Calculated properties

Crystal	Symmetry	System	Functional	Remark	Result
single Mg atom on free-standing ML 1T-TiS2 with a top-bottom S vacancy pair at the shortest possible separation	-	-	rev-vdW-DF2 on r²SCAN+rVV10 geometries	not checked against measurements; the empty opening is metastable; assumes that the spin changes freely	energy barrier for passing through the monolayer from the landing site 1.09 eV
gas-phase electron-impact dissociative ionization AlF(NH2)2 + e⁻ → NH2⁺ + AlF(NH2) + 2e⁻	-	-	PBE0-D3(BJ)//ωB97X-D3(BJ)	not checked against measurements	thermochemical threshold Eth(0 K) 15.49 eV
amorphous In-Ga-Zn oxide (In:Ga:Zn = 1:3:6)	-	84 O atoms, defect-free, quenched sample 1	r²SCAN	not checked against measurements; a learned potential made the glass	O 1s XPS binding energy shift from the all-O average (initial-state approximation, mean of the 10 sites bonded to 2 Ga and 1 Zn) 0.04 eV; O 1s XPS binding energy shift from the all-O average (initial-state approximation, mean of the 6 sites bonded to 2 Ga and 2 Zn) 0.54 eV; O 1s XPS binding energy shift from the all-O average (initial-state approximation, mean of the 9 sites bonded to 1 Ga and 2 Zn) -0.26 eV; O 1s XPS binding energy shift from the all-O average (initial-state approximation, mean of the 17 sites bonded to 1 Ga and 3 Zn) 0.09 eV; avg. O 1s ΔBE vs. overall mean (initial state, 3 sites bonded to 2 In + 1 Ga + 1 Zn) 0.25 eV; avg. O 1s ΔBE vs. overall mean (initial state, 8 sites bonded to 1 In + 1 Ga + 1 Zn) -0.26 eV
vacancy-compensated layered hexagonal Al0.75Sc0.25N (buckling fixed at zero, 6.25 cation% Mg, 2.08% of N sites vacant)	-	fully relaxed Al33Sc12Mg3N47 supercell, one special quasi-random structure	GGA-PBEsol	not checked against measurements	unit-cell parameter a 3.423 Å; lattice constant c 4.247 Å
Mo3Al	Pm-3n	interstitial Al	GGA-PBEsol	not checked against measurements	effective E_f of the defect in stoichiometric material at 300 °C 7.08 eV
pristine Ru(0001)	-	(1,3-cyclohexadiene)(p-cymene)ruthenium adsorbed on a full inhibitor layer of aniline (bound by aniline → C6H6N* + ½ H2; 1.9 per nm²), surface cell area 1.57 nm²	r²SCAN+rVV10	not checked against measurements	molecular adsorption energy (negative if bound) -1.20 eV
single Mo atom on freestanding graphene with a V3 defect	-	-	rev-vdW-DF2 on r²SCAN+rVV10 geometries	not checked against measurements; may not be converged; leaving the opening costs more	energy barrier for passing through the monolayer from the landing site 0.38 eV
Rh2Si	Pnma	(102) surface, outer planes as cut: Rh/Rh/Rh/Rh at depths of 0.0/0.4/0.6/0.7 Å, axes: 5.5 × 3.9 × 7.4 Å	RPBE//rev-vdW-DF2	not checked against measurements	specific surface energy (at mid-range chemical potentials) 2.27 J m⁻²